Calculated properties

We ran r2SCAN on HfSn3O8 [C222] (on the lattice of HfTi3O8) and found that its mean nearest-neighbour (NN) spacing is 1.955 Å and its mean Sn-site bond distance (CN = 6) is 1.984 Å. When LaYAl2O6 [R32, No. 155] is calculated with GW (G0W0@PBE), the calculated VBM–CBM gap is 6.92 eV. We ran PBE on Ho10MnIn3 [P63/mmc, No. 194] and found that its lattice parameter a is 9.630 Å and its lattice parameter c is 9.676 Å. When ZrGeSi [C2/c, No. 15] (ε_[001] = -2.4%, uniaxial) is calculated with PBEsol, the mean atomic volume is 16.7 Å³/atom. When InBAsSb [R3m, No. 160] is calculated with r2SCAN, the lowest ω_opt(Γ) (< 0 if imaginary) is 57.02 1/cm. When β-yttrium disilicate (ε_[010] = +0.5%, uniaxial) is calculated with PBE0@PBE, the calculated minimum direct energy gap is 7.341 eV. We ran PBEsol on C40 chromium disilicide (pressure: 3 GPa) and found that its calculated minimum direct energy gap is 0.541 eV. When CrSi2 (P6222) at ambient pressure is measured, the smallest direct gap is 0.67 eV (optical absorption). When Pd2AgBi [Fm-3m] is calculated with PET-OMAD-S (machine-learned potential), the bulk modulus K is 124 GPa. When Cd2Na [P63/mmc, No. 194] (pressure: 6 GPa) is calculated with PBEsol, the average DOS within approximately ±0.2 eV of the Fermi level is 0.292 states/eV per atom. When Cr2CoGa [Fm-3m, No. 225] is calculated with PBE (remark: doubtful), the average DOS within approximately ±0.2 eV of the Fermi level is 1.130 states/eV per atom, the mean magnitude of the group velocity on the Fermi surface is 1.860 10⁵ m/s and the largest atomic spin magnetic moment is 2.215 Bohr magnetons. When TaNb3N4 [C2] (+1.5% shear strain between [100] and [001]) is calculated with PBEsol, the calculated minimum direct energy gap is 0.539 eV. When zinc-blende gallium bismuthide (biaxial ε∥ = -2%, (110) plane) is calculated with RPBE, the average DOS within approximately ±0.2 eV of the Fermi level is 0.111 states/eV per atom, the E_strain is 5.251 meV/atom and the mean in-plane stress (negative in compression) is -1.326 GPa.